{"formula": "Hf1 N2 Ti1", "sg": "No. 164", "case": "(10-10)-oriented surface, 6.2 Å film", "xc": "PET-MAD-S 1.6 (machine-learned potential)", "surface energy [J/m2]": 2.8}
{"formula": "Cu1 S2 Y1", "sg": "No. 19", "case": "Sb-for-S substitution (SbS) (site 1 of 2), 1 in 16", "xc": "r2SCAN+D3(BJ)", "remark": "doubtful: it includes the strain energy of another functional's geometry", "substitution energy [eV]": 3.7}
{"formula": "Ag4Tl4S6TeSe", "sg": "P1", "xc": "LC-ωPBE", "remark": "doubtful: it includes the strain energy of another functional's geometry", "energy of mixing from Ag2Tl2S3Se and Ag2Tl2S3Te in the C2 structure [meV/atom]": 1.679}
{"formula": "As3 In8 P2 Sb3", "sg": "No. 8", "case": "Zn-for-In substitution (ZnIn) (site 1 of 8), 1 in 24", "xc": "DFT-HSE06", "calculated gap between filled and empty levels [eV]": 0.000}
{"formula": "Mn2CoAl3", "sg": "P4/mmm", "case": "neutral Mn-on-Al antisite (12-fold site), 24-atom cell, from the pure elements", "xc": "DFT-PBEsol", "formation energy [eV]": 1.1}
{"formula": "B2 ScPt", "sg": "Pm-3m", "case": "(110) surface, 13.8 Å film", "xc": "rev-vdW-DF2", "work function [eV]": 3.8}
{"formula": "Sn1 Ti1 Zr1", "sg": "No. 157", "case": "neutral Ti vacancy defect (VTi), 27-atom cell", "xc": "DFT-PBEsol", "density of states within about 0.4 eV of the Fermi level [states/eV per atom]": 0.935}
{"formula": "Ge1 Ni3 Si2 Ti3", "sg": "No. 189", "case": "(10-10)-oriented surface, 10.5 Å film", "xc": "DFT-HSE06", "work function [eV]": 3.6}
{"formula": "F1 Mg2 N1", "sg": "No. 141", "xc": "DFT-HSE06", "calculated band gap [eV]": 3.6}
{"formula": "Ag2Zn8Ga", "sg": "C2/m", "case": "(100) surface, 20.1 Å film", "xc": "DFT (LDA)", "work function [eV]": 4.5}
{"formula": "Ag1 Ga1 Sc2", "sg": "No. 123", "xc": "DFT-HSE06", "density of states within about 0.4 eV of the Fermi level [states/eV per atom]": 0.484}
{"formula": "K4H3F", "sg": "I4/mmm", "case": "(100) surface, 11.0 Å film", "xc": "SevenNet-0+D3(BJ) (machine-learned potential)", "surface energy [J/m2]": 0.2}
{"formula": "Al5 In1 P5 Sb1", "sg": "No. 8", "case": "neutral P vacancy defect (VP) (site 3 of 5), 36-atom cell, from the pure elements", "xc": "SevenNet-l3i5+D3(BJ) (machine-learned potential)", "formation energy [eV]": 3.6}
{"formula": "In2 Se1", "sg": "No. 12", "case": "(001)-oriented surface, 12.2 Å film", "xc": "PET-OMAD-S (machine-learned potential)", "surface energy [J/m2]": 0.3}
{"formula": "In2 S4 Zn1", "sg": "No. 160", "case": "sheet, 2 layers", "xc": "HSE06+D3(BJ)", "remark": "doubtful: the k-points may have missed a band edge, or a crossing of bands", "electron affinity [eV]": 3.4}
{"formula": "Cu4 Gd1 In1", "sg": "No. 216", "case": "neutral In vacancy defect (VIn), 24-atom cell, from the pure elements", "xc": "BEEF-vdW", "formation energy [eV]": 1.9}